At the r2SCAN meta-GGA level, ZnIrSr4 (space group C2/c) shows an average Bader volume per Sr atom of 27.5 Å³, an average Bader volume per Ir atom of 41.8 Å³ and an average Bader volume per Zn atom of 59.2 Å³.

According to r2SCAN meta-GGA, W3VTa2 (space group P4/mmm) has a principal component of the electric field gradient at the vanadium site of -0.51 ×10²¹ V/m², an asymmetry parameter η of the V EFG tensor of 0.00, a V NQCC (absolute value) of 0.636 MHz and a highest-frequency V NQR line of 0.136 MHz.

At the r²SCAN+rVV10 level, C6H6N2O2 (space group P21/c) shows a nitrogen 2p occupation number per atom of 3.8 and a centroid of the occupied N 2p PDOS (E_VBM = 0) of -5.83 eV.

At the r²SCAN+rVV10 level, CrTeBr (space group P3m1) shows a NN Cr–Br separation of 2.65 angstrom and a NN Cr–Te separation of 2.68 angstrom.

According to r²SCAN+rVV10, Mg2NaCsP2 (space group P4mm) has a density of states effective mass for electrons of 0.25 m_0, an effective density of states in the conduction band at 300 K of 3.1e+18 cm^-3, an energy difference between the first and second conduction bands of 0.94 eV, a hole effective mass of 0.92 m_0, a density of states effective mass of holes of 3.2 m_0 and an effective density of states for holes at T = 300 K of 1.4e+20 cm^-3.

At the HSE06 hybrid DFT level, Bi3SeS3 (space group P21/m) shows a computed energy gap of 0.00 eV.

At the r2SCAN meta-GGA level, K2LiIF6 (space group P-1) shows a principal component of the electric field gradient at the potassium site of -2.33 ×10²¹ V/m², an asymmetry parameter η of the K EFG tensor of 0.61, a K NQCC (absolute value) of 3.39 MHz, a highest-frequency K NQR line of 1.80 MHz, a principal component of the electric field gradient at the lithium site of -0.54 ×10²¹ V/m² and an asymmetry parameter η of the Li EFG tensor of 0.34.

According to r2SCAN meta-GGA, Mg3Si2 (space group C2/c) has a (ρλ)_max (worst transport axis) of 41.2 ×10⁻¹⁶ Ω m².

According to r2SCAN meta-GGA, Cu2MgLa (space group R-3m) has a Mg NQCC (absolute value) of 12.9 MHz, a highest-frequency Mg NQR line of 3.88 MHz, a principal component of the electric field gradient at the copper site of 5.86 ×10²¹ V/m², an asymmetry parameter η of the Cu EFG tensor of 0.00, a Cu NQCC (absolute value) of 31.2 MHz and a highest-frequency Cu NQR line of 15.6 MHz.

At the r²SCAN+rVV10 level, CaGe5Br12 (space group C2/m) shows an electron effective mass along b of 0.32 m_0 and an a-axis electron effective mass of 0.32 m_0.

According to r2SCAN meta-GGA, PbBaGeO4 (space group P212121) has a volume of 17.5 A^3/atom.

According to r²SCAN+rVV10 shifted to the HSE06 gap, ScAg2NaBr6 (space group R3) has an index of refraction at 589 nm for light polarized perpendicular to the c-axis of 2.05 and a refractive index for 589 nm light polarised parallel to the c-axis of 2.04.